DFT results

When Ba2CuIn7 [No. 115] is calculated with r2SCAN, the nearest-neighbour Cu–In distance is 2.83 angstrom, the nearest-neighbour spacing d(In–In) is 2.83 angstrom and the nearest-neighbour Ba–In distance is 3.73 angstrom.
We ran r2SCAN on juangodoyite Na2Cu(CO3)2 [P21/c] and found that its nearest-neighbour C–O distance is 1.26 angstrom, its nearest-neighbour Cu–O distance is 1.93 angstrom and its nearest-neighbour Na–O distance is 2.33 angstrom.